CuInSe2 [I-42d, tetragonal] by hybrid DFT (HSE06) (remark: a coarse k-mesh leaves it low) => high-frequency dielectric constant 7.2 [lab value: electronic permittivity = 8.1]
Sb2Se3 [Pnma, orthorhombic] by DFT (r2SCAN) (remark: a coarse k-mesh leaves it low) => high-frequency dielectric constant 13.4 [lab value: electronic permittivity = 13.7 (along a, 300 K, infrared reflectance)]